When Mg₂NbO₂F₃ [Imm2, orthorhombic] is calculated with DFT-r2SCAN, the enthalpy of formation is -3.3 eV atom⁻¹. When SrY2O4 [Pnma] is calculated with r2SCAN+rVV10, the enthalpy of formation is -3.7 eV atom⁻¹. When Ga₄SnO₇ [Pmn2₁, orthorhombic] is calculated with DFT-HSE06, the enthalpy of formation is -1.8 eV atom⁻¹. We ran DFT-HSE06 on GaGeNbO₆ [P-42₁m, tetragonal] and found that its enthalpy of formation is -2.1 eV atom⁻¹. When Th6Mn23-type Zr6Fe23 [Fm-3m] is calculated with DFT-r2SCAN, the enthalpy of formation is -0.1 eV atom⁻¹. We ran r2SCAN+rVV10 on CsDySb2TeSe4 [Pnma] and found that its enthalpy of formation is -1.0 eV atom⁻¹. When Mg₆TiO₈ [Fm-3m, cubic] is calculated with DFT-HSE06, the enthalpy of formation is -2.9 eV atom⁻¹. When BiAsO₃ [P2₁/c, monoclinic] is calculated with r2SCAN+D4, the enthalpy of formation is -1.4 eV atom⁻¹. When Zr2NH2 [P-3m1] is calculated with DFT-r2SCAN, the enthalpy of formation is -1.2 eV atom⁻¹. We ran r2SCAN+D4 on Pt₆SbAsTe₂ [P2₁/m, monoclinic] and found that its enthalpy of formation is -0.3 eV atom⁻¹. We ran DFT-HSE06 on Li₃Nb₃MoRu₄Ge₄ [R3m, rhombohedral] and found that its enthalpy of formation is -0.5 eV atom⁻¹. When wurtzite beryllium selenide [P6₃mc, hexagonal] is calculated with DFT-r2SCAN, the enthalpy of formation is -0.9 eV atom⁻¹. We ran DFT-r2SCAN on NaCaGa3P4 [P2221] and found that its enthalpy of formation is -0.6 eV atom⁻¹. When Cs2Zn3Se4 [Ibam] is calculated with DFT-r2SCAN, the enthalpy of formation is -1.1 eV atom⁻¹. We ran DFT-r2SCAN on Na₆NiSi₂ [P-3m1, trigonal] and found that its enthalpy of formation is -0.1 eV atom⁻¹. We ran DFT-r2SCAN on YZr2N3 [P-3m1] and found that its enthalpy of formation is -2.0 eV atom⁻¹. When TiSnO3 [R3m] is calculated with r2SCANh, the enthalpy of formation is -2.4 eV atom⁻¹. We ran DFT-r2SCAN on ordered Hf₀.₅Zr₀.₅N [P6₃/mmc, hexagonal] and found that its enthalpy of formation is -1.9 eV atom⁻¹. We ran DFT-PBEsol on LuScPd4Ag4 [Amm2] and found that its enthalpy of formation is -0.6 eV atom⁻¹. We ran DFT-r2SCAN on Ti₄Os₃ [I4/mmm, tetragonal] and found that its enthalpy of formation is -0.7 eV atom⁻¹. When VO2F [C2/m] is calculated with r2SCAN+U+rVV10, the enthalpy of formation is -2.4 eV atom⁻¹. We ran DFT-r2SCAN on Tl₈CaO₅ [R-3m, rhombohedral] and found that its enthalpy of formation is -1.0 eV atom⁻¹. We ran DFT-r2SCAN on Ni₄Pd₅ [I4/mmm, tetragonal] and found that its enthalpy of formation is 0.0 eV atom⁻¹. We ran r2SCAN+rVV10 on ordered Hf₀.₅Zr₀.₅Cl₄ [C2, monoclinic] and found that its enthalpy of formation is -2.1 eV atom⁻¹.